Simulation summary

Formula  Symmetry  Case  Functional  Remark  Result
diffusion of the interstitial Cu in bulk WC-type TaN  -  -  r2SCAN meta-GGA  not checked against measurements; a path might leave an antisite behind  migration barrier 4.32 eV
pristine TiN(100)  -  ordered monolayer of the carboxylic acid C19H38O2 (R-COOH → RCOO* + ½ H2, R = octadecyl), surface density 4.48 molecules per nm², 2 in each cell  rev-vdW-DF2  this kind of calculation missed its lab check; such changes were mostly too negative  change in work function on coating 0.08 eV
the reaction SiH3Cl* → SiH3* + Cl* on Si-terminated tetragonal MoSi2(112) precovered with 8.1 Cl per nm²  -  1.24 nm² cell  rev-vdW-DF2  this method missed its lab check on clean surfaces' barriers; the layer has a lower arrangement that the search missed; the surface itself rearranges; may include a further rebuilding of the surface  energy of the transition state relative to the gas-phase reactant 2.07 eV; energy of the transition state less that on the clean surface, both relative to the gas 2.07 eV
β-Si3N4  P63/m  Se on N's site, charge +2, spin 1/2, on the N site with 3 Si at a mean 1.73 Å, about C3h symmetry, nucleus: Si with 3 N at 1.68 to 1.69 Å and 1 Se at 2.25 Å, 2.25 Å from the atom with the most spin, mean of 3 alike  HSE06 hybrid DFT  the isotropic part lacks core polarization  isotropic ²⁹Si hyperfine coupling a 9.15 MHz; axial ²⁹Si hyperfine coupling b (A∥ = a + 2b) 0.47 MHz
Al(C2H5)I2 on Al-terminated D0₂₃-ZrAl3(110)  -  -  detailed balance with unit sticking on optB88-vdW//rev-vdW-DF2  the same calculation in rev-vdW-DF2 missed its lab check on binding energies; some starts fell apart, so it may be short-lived  log10 of the desorption rate constant in s⁻¹ (200 °C) -4.6; log10 of the desorption rate constant in s⁻¹ (300 °C) -0.7; log10 of the desorption rate constant in s⁻¹ (400 °C) 2.0
WC  No. 187  free-standing (0001) nanofilm (thickness 0.71 nm), 5-atomic-layer slab, W termination on both surfaces, ordered O overlayer adsorbed on the upper one at a coverage of 6.8 atoms/nm², 300 K, current ∥ [11-20]  RPBE on rescaled r²SCAN geometries  not checked against measurements  ballistic conductance per width 4.12 G₀/nm; ballistic conductance per cross-sectional area 0.447 ×10¹⁵ S/m²; ratio to the bulk's ballistic conductance per area 1.62; ratio to the bulk's conductivity (at the same constant relaxation time) 1.49; ratio to the clean film's ballistic conductance (along the same crystal direction) 0.790
amorphous In-Zn mixed oxide with a molar In-to-Zn ratio of 1:5  -  Zn atom (bonded to 4 O; to 5 O without the defect; 2.95 Å from the defect) at interstitial H (charge -1; as H on metal; nearest metals Zn at 1.7 Å, In at 1.9 Å, In at 2.8 Å, Zn at 2.8 Å and Zn at 2.9 Å)  HSE06 on r²SCAN geometries  such values missed their lab check; a learned potential made the glass; usually not the lowest form at this charge  quadrupole coupling C_Q of ⁶⁷Zn 19.0 MHz
polar Pca2₁ phase of HfO2 with 3.12 cat.% Ca and 6.25 cat.% Nb  -  relaxed lattice parameters and positions (zero stress), one Hf29Nb2CaO64 SQS, no configurational averaging  HSE06 on r²SCAN+rVV10 geometries  not checked against measurements  calculated band gap (counting any defect levels) 4.60 eV
monoclinic ZrO2  No. 14  Ga dopant on a Zr site, charge +1, spin 1, about C1 symmetry, nucleus: O with 3 Zr at 2.03 to 2.18 Å, 2.89 Å from the atom with the most spin  DD-PBE0 on HSE06 geometries  a lower, rearranged state exists  isotropic ¹⁷O hyperfine coupling a -2.21 MHz; axial ¹⁷O hyperfine coupling b (A∥ = a + 2b) -2.58 MHz; quadrupole coupling eQVzz/h of ¹⁷O -0.99 MHz; net spin on the atom (in its Voronoi cell) 0.028 electrons
SiO2 on biaxially strained Si0.75Ge0.25(110) (in-plane lattice constant of Si)  -  Si dangling bond (backed by three Si, a centre of the Pb family) near the interface, 0.9 Å into the Si0.75Ge0.25 from interface 1, total charge 0, reaction: Si-H + H2O → Si-OH + H2  r²SCAN + harmonic transition-state theory  one path at one site in one model; only H's modes are counted; no tunnelling; not checked against measurements  kinetic isotope effect on the forward rate, hydrogen over deuterium (at 125 °C) 4.2; kinetic isotope effect on the forward rate, hydrogen over deuterium (at 400 °C) 2.6; kinetic isotope effect on the reverse rate, hydrogen over deuterium (at 125 °C) 1.9; kinetic isotope effect on the reverse rate, hydrogen over deuterium (at 400 °C) 2.0
BN  P63/mmc  (10-10) surface, layered hexagonal structure, 17.3 Å slab, cut between atomic planes 1.44 Å apart, with B and N outermost on both sides, reconstructed in a cell of 2.50 × 13.05 Å, for the N atom 0.72 Å below the outermost atom  r²SCAN+rVV10  the clean faces are a reconstruction, which may need heat to form; may depend on the slab's thickness; the slab may have begun to change phase, so it may depend on the thickness  Bader charge -2.26 e; shortest N-B distance 1.454 Å
bixbyite In2O3  No. 206  Zn dopant on an In site paired with an In monovacancy, energetically preferred configuration in each charge state  DD-r²SCAN  the supercell may bias an open shell's anisotropy; not checked against measurements  slope of the formation energy with tensile biaxial strain in the (001) plane (charge -1, Fermi level at the valence band top, minimum over orientations) -19 meV/%; slope of the formation energy with tensile biaxial strain in the (001) plane (charge -1, Fermi level at the valence band top, maximum over orientations) 60 meV/%; slope of the formation energy with tensile strain under uniaxial stress along [110] (charge -1, Fermi level at the valence band top, minimum over orientations) -46 meV/%; slope of the formation energy with tensile strain under uniaxial stress along [110] (charge -1, Fermi level at the valence band top, maximum over orientations) 87 meV/%
decomposition of surface-bound HCOOH to surface-bound COOH and H on Mo(321) with 7.2 coadsorbed Cl atoms per nm²  -  surface cell area 1.11 nm²  r²SCAN+rVV10//rev-vdW-DF2  the same calculation in rev-vdW-DF2 missed its lab check on clean surfaces' barriers; the barrier may be too high, as the path starts above the reactants' lowest state; any barrier to entering the layer is left out  energy of the transition state relative to the gas-phase reactant -0.70 eV
hydroxylated monoclinic HfO2(-111) surface (2.3 terminal OH/nm², 2.3 bridging OH/nm²)  -  O atom (in C8H19HfO3; bonded to C and Hf) of the adsorbed product of the step O-Hf(OtBu)3* + H2O → O-Hf(OH)(OtBu)2* + tBuOH (earlier: Hf(OtBu)4 binds at O-H and loses OtBu as tBuOH), coverage = 0.76/nm2  PBEsol ΔSCF on r²SCAN+rVV10 geometries  not checked against measurements; the product may have lower forms  core-level O 1s binding-energy shift (relative to O bonded to C and Hf in gaseous Hf(OtBu)4) 0.06 eV
wurtzite ZnO with 8.33% Na and 8.33% Sc on the cation sublattice  -  relaxed lattice parameters and positions (zero stress), one Zn40Na4Sc4O48 SQS, no configurational averaging  r²SCAN+rVV10  -  effective coordination number of Zn 3.9; mean bond length of Zn 1.967 Å; effective coordination number of Na 3.9; mean bond length of Na 2.209 Å; effective coordination number of Sc 4.1; mean bond length of Sc 2.003 Å
Ni(001)/P4mm-PbZr0.5Ti0.5O3(001)/Ni(001) junction in short circuit  -  d = 17 cation planes, PbO termination, ordered cation distribution, fcc Ni strained onto the film lattice, single-domain state  RPBE on r²SCAN+rVV10 geometries  not checked against measurements; an interface reacted  out-of-plane electric field in the film (negative if it opposes the polarization) -0.5 MV/cm
NH2/H-terminated GaN(10-10) (one NH2 on each surface Ga, one H on each surface N)  -  band of the symmetric N-H stretch of weakly hydrogen-bonded NH2 bonded to Ga (2 modes per cell) at the reacting site before the step N-H* + SiMe3(NMe2) → N-SiMe3* + HNMe2, cell area 1.0 nm²  r²SCAN+rVV10  -  harmonic wavenumber of the band's lowest mode 3394 cm-1; harmonic wavenumber of the band's highest mode 3402 cm-1
the reaction AlH(CH3)2* → AlH(CH3)* + CH3* on Al-terminated RuAl(100) precovered with 1.9 dmbd per nm²  -  1.61 nm² cell, dmbd: 2,3-dimethylbutadiene  harmonic transition-state theory on r²SCAN+rVV10//rev-vdW-DF2  the same calculation in rev-vdW-DF2 missed its lab check on clean surfaces' barriers; the program warned about an electronic state  log10 of the backward rate constant in s⁻¹ (300 °C, per site at unit coverages) 5.3
(101)-oriented alpha-cristobalite SiO2 with 4.9 Q3 Si-OH surface sites per nm²  -  band of the skeletal bend at O bonded to C and Hf (mixed with the skeletal bend at Hf bonded to two Cl and four O; one mode per cell) at the reacting site after the step O-HfCl3* + HCOOH → O-HfCl2(O2CH)* + HCl (earlier: HfCl4 binds at O-H and loses Cl as HCl), cell area 1.6 nm²  r²SCAN+rVV10  such values missed their lab check in r2SCAN+rVV10; the product may have lower forms  harmonic wavenumber 834 cm-1; harmonic wavenumber with D in place of H 826 cm-1
4H-SiC  P63mc  Ga on Si's site next to interstitial H, 4H polytype, charge -1, spin 1/2, on the quasi-cubic site of Si, about Cs symmetry, nucleus: Si with 4 C at 1.87 to 1.91 Å and 1 H at 1.95 Å, 1.95 Å from the atom with the most spin, mean of 2 alike  PBEsol on HSE06 geometries  this charge is never the stable one; the isotropic part lacks core polarization  isotropic ²⁹Si hyperfine coupling a -36.6 MHz; axial ²⁹Si hyperfine coupling b (A∥ = a + 2b) -0.28 MHz
cleavage of Si2H6* to 2 SiH3* on Ni/Si-terminated NiSi(111) at 2.6 PF3 nm⁻² precoverage  -  surface cell area 1.16 nm²  rev-vdW-DF2  this method missed its lab check on clean surfaces' barriers; the surface itself rearranges; the layer rearranges into a higher form than its reference, and a lower one may exist  activation barrier from the adsorbed reactant 0.65 eV; reverse activation barrier from the separately adsorbed products 2.18 eV
single tungsten adatom on Ru(0001) whose surface layer is a quarter Zr  -  -  transition-state theory on PBEsol with r²SCAN+rVV10's prefactor  not checked against measurements; the added element's arrangement is assumed  rate per path of hopping in the easiest direction (25 °C) 4.1e-29 s⁻¹; rate per path of hopping in the easiest direction (100 °C) 6.9e-21 s⁻¹; rate per path of hopping in the easiest direction (250 °C) 1.7e-11 s⁻¹; rate per path of hopping in the easiest direction (400 °C) 2.7e-06 s⁻¹
amorphous Ga-Zn oxide (Ga:Zn = 5:1)  -  Ga atom (bonded to 5 O; to 4 O without the defect; 3.38 Å from the defect) at an O vacancy holding two H (charge 0; as two H on metals; the missing O was bonded to 3 Ga; nearest metals Ga at 1.7 Å, Ga at 1.9 Å, Ga at 2.1 Å, Zn at 2.9 Å and Ga at 3.0 Å)  r2SCAN meta-GGA  such values missed their lab check; a learned potential made the glass  quadrupole coupling C_Q of ⁷¹Ga 12.5 MHz; field-gradient asymmetry η 0.73
RuO4 adsorbed on Cl-terminated Ge(100)-(2×1) with one Cl per dimer atom  -  molecular adsorbate, areal density 0.78 nm⁻²  r²SCAN+rVV10  at best metastable, as a reacted form is lower in r2SCAN+rVV10; a bond of the surface opens  deformation energy of the surface 2.48 eV; deformation energy of the adsorbate 2.74 eV; interaction energy of the deformed adsorbate and surface -6.09 eV; nonlocal dispersion term of the adsorption energy -0.42 eV; zero-point energy change on adsorption 0.02 eV; highest harmonic wavenumber of the adsorbate 983 cm-1
hexagonal La2O3  No. 164  Y dopant on a La site paired with the O self-interstitial, charge -2, at a 4-fold site of O, C1 symmetry, local vibrational mode: the only one, mostly of atoms other than the defect's O  r2SCAN meta-GGA  its lab check passed, but had no case like this; the structure may be metastable in r2SCAN  isotope shift of the harmonic wavenumber (¹⁸O in place of ¹⁶O at the defect's O) -1.2 cm-1; isotope shift of the harmonic wavenumber (¹⁸O in place of ¹⁶O at an O 2.72 Å from the defect's O) -13.8 cm-1
Br/Rh(111) with 8.0 Br atoms nm⁻² adsorbed on the originally clean surface  -  0.75 nm² surface cell  r²SCAN+rVV10  from a provisional projection; r2SCAN+rVV10's magnetism here may be an artefact  mean ICOHP of the intact back bonds to Rh before the modification (surface Rh bonded to 1 Br of the added atoms) -1.27 eV; mean ICOHP of the intact back bonds to Rh after the modification (surface Rh bonded to 1 Br of the added atoms) -1.20 eV
aqueous-phase B–O bond breaking in the BF2-OSi(OH)3 borosilicate-glass cluster model by two molecules of HF  -  with 3 extra water molecules treated explicitly, 1 mol L⁻¹ preassembled etchant, via an associative pathway  PBE0-D3(BJ)/SMD//B3LYP-D4  this method missed its lab check  Gibbs energy of the reactant complex relative to the separated reactants (25 °C) 16.2 kJ/mol; Gibbs energy of the first transition state relative to the separated reactants (B-F forms and 3 H transfers, 25 °C) 15.8 kJ/mol; Gibbs energy of the first intermediate relative to the separated reactants (adduct, 25 °C) -37.2 kJ/mol; Gibbs energy of the second intermediate relative to the separated reactants (adduct, 25 °C) -21.8 kJ/mol; Gibbs energy of the product complex relative to the separated reactants (25 °C) -57.0 kJ/mol
V_O + H near the interface of o-Hf0.5Zr0.5O2(100) on amorphous SiO2  -  depth into orthorhombic Hf0.5Zr0.5O2 from interface 1: 1.8 Å  HSE06 hybrid DFT  one site in one model; not checked against measurements  binding energy (positive if bound) relative to interstitial H 6.2 Å into the orthorhombic Hf0.5Zr0.5O2 (Fermi level at the CBM of orthorhombic Hf0.5Zr0.5O2) 0.11 eV
wurtzite AlN  P63mc  Ca on Al's site next to Sc on Al's site, charge 0, spin 1/2, about C1 symmetry  HSE06 hybrid DFT  -  net spin on all the Al atoms -0.01 electrons; net spin on all the Ca atoms 0.05 electrons; net spin on all the N atoms 0.96 electrons; net spin on all the Sc atoms 0.00 electrons
an O vacancy near the interface of SiO2 on Ge(001)  -  0.4 Å into the Ge from interface 2, at a site bonded to 2 Ge  HSE06 hybrid DFT  one site in one model  net spin moment (charge state -1) 1 μB; shortest distance across the vacancy, Ge-Ge (charge state -1) 3.76 Å; largest Hirshfeld spin of one atom, on Ge (charge state -1) 0.43 μB
the reactant complex of the gas-phase abstraction Nb(CH3)3Cl2 + SiCl3 → Nb(CH3)3Cl + SiCl4  -  doublet  r²SCAN-D4//ωB97X-D3(BJ)  not checked against measurements  enthalpy at 298 K relative to the separated reactants -11.1 kJ/mol
SiH3SiHSiH3 adsorbed on Si-terminated CoSi2(111) precovered with 2.7 Me-amd per nm²  -  1.49 nm² cell, Me-amd: N,N'-dimethylacetamidinate  rev-vdW-DF2  this method missed its lab check on clean surfaces; a bond is so stretched that an adsorbate may be little more than its pieces; an adsorbed state may be short-lived; the layer has a lower arrangement that the search missed; the clean surface was searched harder than the layer; the clean surface's cell may differ in width  change in adsorption energy from the clean surface (positive if weaker) 1.09 eV